First-principles data

Formula	Symmetry	Theory	Volume per atom [Å³ per atom]
In2TlAl2Sb5	Imm2	r2SCAN+D3(BJ)	33